| Formula | Case | Functional | Remark | Quadrupole coupling C_Q of ¹⁷O [MHz] | Field-gradient asymmetry η |
|---|---|---|---|---|---|
| reduced-density amorphous InGaZnO4 (ρ = 5.53 g cm⁻³) | O atom (bonded to 1 Ga and 2 Zn; 3.07 Å from the defect) at an O vacancy (charge 0; the missing O was bonded to 2 In and 1 Ga; nearest metals Ga at 1.8 Å, In at 1.8 Å, In at 2.7 Å, Ga at 2.9 Å and Zn at 3.3 Å) | r²SCAN | such values missed their lab check; a learned potential made the glass | 4.72 | 0.38 |